Computed values

Crystal	Symmetry	Functional	Result
LuRhAl intermetallic	Pnma	r²SCAN	interband ε2 (3 eV) 14; interband ε2 (5 eV) 7.0
CaBe2Ge2	P4/nmm	r²SCAN	interband ε2 (3 eV) 16; interband ε2 (5 eV) 10
ZnGaAl intermetallic	Amm2	r²SCAN	interband ε2 (3 eV) 11; interband ε2 (5 eV) 1.9
HfCoIr	Imma	r²SCAN	interband ε2 (0.5 eV) 51; interband ε2 (0.75 eV) 48; interband ε2 (1 eV) 44; interband ε2 (1.25 eV) 42; interband ε2 (1.5 eV) 40; interband ε2 (2 eV) 33
Lu4Ni13C4 (lutetium nickel carbide)	Cmmm	r²SCAN	interband ε2 (3 eV) 11; interband ε2 (5 eV) 7.2
Eu4As2O	I4/mmm	r2SCAN+rVV10	interband ε2 (3 eV) 8.6; interband ε2 (5 eV) 7.3
Zn7Ga intermetallic	Fm-3m	r²SCAN	interband ε2 (3 eV) 14; interband ε2 (5 eV) 1.6
NbIrGa intermetallic	P-62m	r²SCAN	interband ε2 (3 eV) 20; interband ε2 (5 eV) 18
Mn	Im-3m	r²SCAN	interband ε2 (0.5 eV) 9.4; interband ε2 (0.75 eV) 4.7; interband ε2 (1 eV) 2.8; interband ε2 (1.25 eV) 4.4; interband ε2 (1.5 eV) 5.1; interband ε2 (2 eV) 8.1
TiTaB4 (titanium tantalum boride)	P6/mmm	r²SCAN	interband ε2 (3 eV) 13; interband ε2 (5 eV) 8.5
Sr4Pd2Pt intermetallic	R-3m	r²SCAN	interband ε2 (3 eV) 6.9; interband ε2 (5 eV) 3.6
Mg3Ga5 intermetallic	Cmcm	r²SCAN	interband ε2 (3 eV) 21; interband ε2 (5 eV) 3.3
Ti2TaIr	P42/mmc	r²SCAN	interband ε2 (3 eV) 14; interband ε2 (5 eV) 12
Pd6SnB2 (palladium tin boride)	C2/m	r²SCAN	interband ε2 (0.5 eV) 46; interband ε2 (0.75 eV) 23; interband ε2 (1 eV) 19; interband ε2 (1.25 eV) 16; interband ε2 (1.5 eV) 14; interband ε2 (2 eV) 13
RuAuZn intermetallic	P4/nmm	r²SCAN	interband ε2 (0.5 eV) 28; interband ε2 (0.75 eV) 30; interband ε2 (1 eV) 46; interband ε2 (1.25 eV) 44; interband ε2 (1.5 eV) 56; interband ε2 (2 eV) 27
CaIr3Sn2 intermetallic	P6/mmm	r²SCAN	interband ε2 (0.5 eV) 33; interband ε2 (0.75 eV) 40; interband ε2 (1 eV) 33; interband ε2 (1.25 eV) 21; interband ε2 (1.5 eV) 14; interband ε2 (2 eV) 16
Mg6In2N (magnesium indium nitride)	P4/mmm	r²SCAN	interband ε2 (3 eV) 13; interband ε2 (5 eV) 2.5
Pd7ZnP2Te2	I4/mmm	r²SCAN	interband ε2 (3 eV) 9.3; interband ε2 (5 eV) 4.0
CaPd4Ag intermetallic	F-43m	r²SCAN	interband ε2 (0.5 eV) 104; interband ε2 (0.75 eV) 55; interband ε2 (1 eV) 38; interband ε2 (1.25 eV) 23; interband ε2 (1.5 eV) 19; interband ε2 (2 eV) 14
Sr3SnN (strontium tin nitride)	Cmmm	r2SCAN+rVV10	interband ε2 (0.5 eV) 3.8; interband ε2 (0.75 eV) 4.3; interband ε2 (1 eV) 5.0; interband ε2 (1.25 eV) 6.8; interband ε2 (1.5 eV) 7.4; interband ε2 (2 eV) 9.9
HfCo4Au	F-43m	r²SCAN	interband ε2 (3 eV) 16; interband ε2 (5 eV) 10
Ca3Pd2Ag4 intermetallic	C2/m	r²SCAN	interband ε2 (0.5 eV) 84; interband ε2 (0.75 eV) 48; interband ε2 (1 eV) 31; interband ε2 (1.25 eV) 19; interband ε2 (1.5 eV) 12; interband ε2 (2 eV) 7.2
SrCaAgZn intermetallic	Amm2	r²SCAN	interband ε2 (0.5 eV) 79; interband ε2 (0.75 eV) 45; interband ε2 (1 eV) 24; interband ε2 (1.25 eV) 19; interband ε2 (1.5 eV) 15; interband ε2 (2 eV) 8.9
RhIrZnGe (rhodium iridium zinc germanide)	F-43m	r²SCAN	interband ε2 (3 eV) 14; interband ε2 (5 eV) 7.5
Li3Hg intermetallic	Fm-3m	r²SCAN	interband ε2 (3 eV) 2.1; interband ε2 (5 eV) 1.4
NbPtGa intermetallic	P-6m2	r²SCAN	interband ε2 (0.5 eV) 63; interband ε2 (0.75 eV) 58; interband ε2 (1 eV) 33; interband ε2 (1.25 eV) 35; interband ε2 (1.5 eV) 36; interband ε2 (2 eV) 22
PtSi2	Cmce	r²SCAN	interband ε2 (3 eV) 18; interband ε2 (5 eV) 11
Y4Ge5Si2	P2/m	r²SCAN	interband ε2 (0.5 eV) 82; interband ε2 (0.75 eV) 61; interband ε2 (1 eV) 43; interband ε2 (1.25 eV) 34; interband ε2 (1.5 eV) 33; interband ε2 (2 eV) 23
Sr4Zn3Si5 (strontium zinc silicide)	P-6m2	r²SCAN	interband ε2 (3 eV) 13; interband ε2 (5 eV) 6.6
Ca3Ge5	P-62m	r²SCAN	interband ε2 (0.5 eV) 8.0; interband ε2 (0.75 eV) 20; interband ε2 (1 eV) 15; interband ε2 (1.25 eV) 9.4; interband ε2 (1.5 eV) 11; interband ε2 (2 eV) 23
tau-Hf2Ni21B6	-	r²SCAN	interband ε2 (0.5 eV) 89; interband ε2 (0.75 eV) 75; interband ε2 (1 eV) 41; interband ε2 (1.25 eV) 24; interband ε2 (1.5 eV) 25; interband ε2 (2 eV) 20
LaAg5 intermetallic	P6/mmm	r²SCAN	interband ε2 (0.5 eV) 44; interband ε2 (0.75 eV) 41; interband ε2 (1 eV) 30; interband ε2 (1.25 eV) 29; interband ε2 (1.5 eV) 24; interband ε2 (2 eV) 11